Task: estimate the M06-SX result for K$_{2}$FeGeTe$_{4}$ [I$\bar{4}$2m] (+0.5% [001] uniaxial strain).
Answer: highest spin magnetic moment among all atomic sites 3.639 Bohr magnetons, strain energy per atom 0.191 meV/atom and axial stress under uniaxial loading (tensile positive) 0.318 GPa

Q: What does Stillinger-Weber (force field) give for ordered Cd$_{0.5}$Hg$_{0.5}$S$_{0.5}$Te$_{0.5}$ [Cm]?
A: The Hill shear modulus is 21.07 GPa, the E$_{Hill}$ is 55.63 GPa, the Poisson's ratio (Voigt–Reuss–Hill average) is 0.320, the polycrystalline P-wave velocity is 3.435 km s⁻¹, the transverse sound velocity v$_{t}$ of the polycrystalline aggregate is 1.767 km s⁻¹ and the Debye characteristic temperature from elastic data is 191.6 K.